Cs3NaTh2Te6 in C2/m was studied in r²SCAN+rVV10, where its average volume per atom equals 42 Å3/atom.
La2NiGe in P2_1/m was studied in r2SCAN meta-GGA, where its average volume per atom equals 26 Å3/atom.